Calculations on gaseous SeBr3 (name: selenium tribromide) with ωB97M-V//ωB97X-D3(BJ) yield a cation relaxation energy (E$_{relaxed}$ − E$_{neutral}$ geometry) of -1.19 eV and a ΔE$_{relax}$ (anion, neutral geometry → anion geometry) of -0.86 eV.
Calculations on Al(CH3CH(CH2)CH3)2(EtCp) adsorbed on Al-terminated RuAl(100) with detailed balance with unit sticking on rev-vdW-DF2 (remark: this method missed its lab check on binding energies) yield a log10 of the thermal desorption rate constant k$_{des}$ in s⁻¹ at 200 °C of -1.3, a log10 of the thermal desorption rate constant k$_{des}$ in s⁻¹ at 300 °C of 2.5 and a log10 of the thermal desorption rate constant k$_{des}$ in s⁻¹ at 400 °C of 5.0.
Calculations on a full inhibitor layer of benzotriazole (bound by benzotriazole → C6H4N3* + ½ H2) on bare Cu(111) (1.48 nm² cell, 4.7 molecules per nm²) with r2SCAN+rVV10 yield an average nitrogen–copper distance for the bonds that attach the adsorbate to the surface of 2.02 angstrom, a mean Bader (QTAIM) charge of a molecule's largest adsorbed fragment of -0.60 e and a Δμ$_{z}$ of the cell relative to the uninhibited surface, with z along the outward normal and positive meaning positive end outward of 0.99 e Å.
With r2SCAN+rVV10, we obtain for the band of the O-H stretch of OH bonded to Si (2 modes per cell) at the reacting site before the step O-H* + SiMe3(NMe2) → O-SiMe2(NMe2)* + CH4 on a-SiO$_{2}$ surface at a coverage of 4.1 OH/nm² (1.5 nm² cell) (remark: such values missed their lab check in r2SCAN+rVV10; one small patch, and a learned potential made the glass) an ω$_{harm}$ (intensity-weighted mean) of 3843 cm-1, a Morse-corrected vibrational frequency of 3657 cm-1 and a harmonic wavenumber with deuterium substituted for hydrogen of 2799 cm-1.
With hybrid DFT (HSE06), we obtain for Br on N's site in alpha-Si3N4 in P31c (on the 6c site with 3 Si neighbours at a mean 1.73 Å) a d$_{min}$(Br–Si), q = +2 of 2.23 angstrom, a displacement of Br from the lattice site in charge state +2 of 0.54 angstrom, a d$_{min}$(Br–Si), q = 0 of 2.39 angstrom, a displacement of Br from the lattice site in charge state 0 of 1.90 angstrom, a d$_{min}$(Br–Si), q = -1 of 2.41 angstrom and a displacement of Br from the lattice site in charge state -1 of 2.15 angstrom.
With RPBE//rev-vdW-DF2, we obtain for NH overlayer on NiAl(110) with both Al and Ni exposed (0.94 nm² cell) (remark: not checked against measurements) a mean formation energy per adsorbate at 1.1 per nm², against NH$_{3}$(g) and H$_{2}$(g) of 0.18 eV, a mean formation energy per adsorbate at 6.4 per nm², against NH$_{3}$(g) and H$_{2}$(g) of 0.08 eV and a mean formation energy per adsorbate at 8.5 per nm², against NH$_{3}$(g) and H$_{2}$(g) of 0.06 eV.
With r2SCAN-D4/SMD//B3LYP-D4, we obtain for the aqueous cleavage of the Ge-O bond of Ge(OH)3-OSiH3 (a cluster model of SiGe's oxide) by NH3 (3 further explicit waters, etchant at 1 mol/L, an alternative to the lowest path found, associative path) (remark: this method missed its lab check) a largest free energy barrier at 25 °C measured from the reactants or any preceding minimum of 67.2 kJ mol⁻¹.
Calculations on the etch step *GaF2 + HCl(g) → *GaF2-Cl + H (on 1 F) (HCl splitting its H-Cl bond) on fluorinated β-Ga2O3(010), with 2.9 terminal F and 8.7 bridging F per nm² (at a site with one Ga that starts bonded to F at 1.75, F at 1.99, O at 1.87, O at 1.87 and O at 2.05 Å, 1.37 nm² cell) with HSE06-D3(BJ)//r2SCAN+rVV10 (remark: the path only exchanges a proton, and ends with the molecule whole; the surface is metastable, as it has a lower form) yield a computed band gap of the thin slab at the transition state, including surface states of 4.36 eV and a computed HOMO–LUMO gap of the thin slab with the reaction products adsorbed, including surface states of 3.95 eV.
With r2SCAN on r2SCAN+rVV10 geometries, we obtain for the reaction Si-O + H2 → Si-H + H-O of one molecule with one Si-O bond in a-SiO$_{2}$ with OH:Si = 1:6 (Si$_{36}$O$_{75}$H$_{6}$ cell) (mean over 3 typical bonds) (remark: barely checked against measurements; the glass is a bond-switching model; probably about 0.2 eV too low, to judge by coupled cluster on molecules) a transition-state energy relative to the gas-phase molecule and pristine glass of 2.73 eV and an activation energy E$_{a}$ from the lowest-energy pre-reaction state at the bond of 2.40 eV.
Calculations on Au adatom on free-standing O-doped 1H-WS$_{2}$ monolayer (one upper-face S replaced by O) with RPBE on r2SCAN+rVV10 geometries (remark: not checked against measurements; a trap on the path costs more to leave) yield an energy barrier for penetration through the sheet from above, measured from the landing site of 7.28 eV and an energy barrier for penetration through the sheet from below, measured from the landing site of 7.67 eV.
With ωB97M-V without VV10//ωB97X-D3(BJ), we obtain for gaseous Ga(iPr)3 (name: triisopropylgallium) a dipole moment of 0.36 D.
Calculations on the reaction Ti(CH3CH(CH3)O)4(NH)* → Ti(CH3CH(CH3)OH)(CH3CH(CH3)O)3N* on N/Ti-terminated TiN(100) with harmonic transition-state theory on RPBE//rev-vdW-DF2 yield a 200 °C forward rate constant, log10(k/s⁻¹) of -0.5, a 300 °C forward rate constant, log10(k/s⁻¹) of 1.8, a 400 °C forward rate constant, log10(k/s⁻¹) of 3.4 and a log10 k$_{b}$(300 °C) in s⁻¹, backward reaction of 11.6.
With rev-vdW-DF2, we obtain for CH$_{3}$CH$_{2}$NHCH$_{3}$ on Ir(111) an adsorption-induced change in zero-point energy of 0.06 eV, a net atoms-in-molecules (AIM) charge of the adsorbate of 0.22 e, a ΔΦ$_{ads}$ at an area of 1.03 nm² per adsorbate of -1.33 eV and a largest harmonic frequency of the adsorbed species of 3277 cm-1.
With RPBE, we obtain for Ru2NbAl in Fm-3m (remark: not checked against measurements; it has a gap in HSE06, so may be no metal) a squared Drude plasma energy of 1.53 eV².
Calculations on the fourth intermediate in the aqueous cleavage of the Si-N bond of SiH2(NH2)-NHSiH3 (a cluster model of hydrogen-rich nitride or polysilazane) by HF with H3O⁺ (3 further explicit waters, etchant at 1 mol/L, its parts already together, associative path; at this point: adduct) with ωB97M-V/SMD//B3LYP-D4 yield a Si–N(leaving group) Wiberg bond index of 0.42, an IAO-derived charge of the silicon center of 1.33 e and a leaving N atom charge (IAO) of -0.93 e.
With RPBE + transition-state theory with r2SCAN vibrations, we obtain for Al3Lu in Pm-3m (0.2 at.% excess Al) (remark: the same calculation in r2SCAN missed its lab check on diffusion in compounds; a lower path may exist) an activation energy for net-transport (non-tracer) diffusion of whole formula units at 300 °C of 3.08 eV, a log10 of the mass-transport (not tracer) diffusion coefficient of whole formula units in cm²/s at 100 °C of -42.3, a log10 of the mass-transport (not tracer) diffusion coefficient of whole formula units in cm²/s at 300 °C of -27.9 and a log10 of the mass-transport (not tracer) diffusion coefficient of whole formula units in cm²/s at 400 °C of -23.9.
With HISS, we obtain for F on O's site in amorphous InGaZnO4 (cooled at 270 K/ps) (at an O site originally bonded to Ga at 1.88 Å, In at 2.18 Å, Ga at 2.22 Å, In at 2.30 Å, Fermi level at the conduction band minimum, against ½F2 and ½O2) (remark: a learned potential made the glass; not checked against measurements; one site in one model; may include the glass's own relaxation; includes a lasting rearrangement of the glass) a formation energy in charge state -1 of 0.12 eV.
With ωB97M-V//PBE0-D3(BJ), we obtain for gaseous Ga(mmp) (mmp: 1-methoxy-2-methyl-2-propoxo) an electronic ground-state spin multiplicity of 1.
Calculations on W at the bcc Mo Σ9 (221)[1-10] symmetric tilt GB (one solute atom per 0.89 nm²) with RPBE (remark: only its sign in r2SCAN was checked against measurements) yield a ΔW$_{sep}$ per solute atom (Rice-Wang), solute at the most stable site of either fracture surface, negative for embrittlement of 0.01 eV.
Calculations on an In atom (bonded to 6 O; to 5 O without the defect; 2.73 Å from the defect) at interstitial H (charge -1; as a hydroxyl; nearest metals In at 2.7 Å, In at 2.7 Å, In at 3.0 Å, In at 3.3 Å and In at 3.5 Å) in amorphous In-Ga-Zn oxide (In:Ga:Zn = 3:1:1) with DFT (r2SCAN) (remark: such values missed their lab check, which had only other elements; a learned potential made the glass; it may ionize in a larger cell; metals trap two of the electrons, and in HSE06 such forms are almost never as stable as charge +1; the sign means little, as η is near 1) yield a ¹¹⁵In C_Q of 236 MHz and an EFG asymmetry parameter η of 0.98.
Calculations on cyclo[CH(SiCl)CHCHCHCH]* → cyclo[CH(Si)CHCHCHCH]* + Cl* on the Si-terminated (111) surface of CoSi$_{2}$ with RPBE//rev-vdW-DF2 (remark: not checked against measurements) yield a reaction energy relative to isolated adsorbed species, without coadsorbate interactions of -0.38 eV.
With DD-RSH-CAM, we obtain for interstitial Ta in zinc-blende CdS in F-43m (remark: a lower state may be missing; this method missed its lab check on levels) an emission FWHM at 300 K for hole capture in charge state +3 of 0.48 eV.
Calculations on an isolated He⁰–B⁰ atom pair (lowest electronic state found, spin-unrestricted) with scalar-relativistic r2SCAN yield a N$_{α}$ − N$_{β}$ at R = 2 Å of 1, a N$_{α}$ − N$_{β}$ at R = 2.2 Å of 1, a N$_{α}$ − N$_{β}$ at R = 2.4 Å of 1 and a N$_{α}$ − N$_{β}$ at R = 2.6 Å of 1.
Calculations on gaseous SiMe2(SiH3) (name: dimethyl(silyl)silicon) with binary-encounter-Bethe (BEB) theory on Hartree-Fock orbitals with an ωB97M-V threshold (remark: not checked against measurements) yield a total cross section for ionization by electron impact at 50 eV of 13.7 Å², a total cross section for ionization by electron impact at 70 eV of 13.9 Å², a total cross section for ionization by electron impact at 100 eV of 13.1 Å², a total cross section for ionization by electron impact at 200 eV of 9.83 Å², a total cross section for ionization by electron impact at 500 eV of 5.52 Å² and a total cross section for ionization by electron impact at 1000 eV of 3.29 Å².